First-principles data

According to HSE06@PBE, orthorhombic SnGeSi2O8 [Pmmm] has a calculated band-gap energy of 4.26 eV.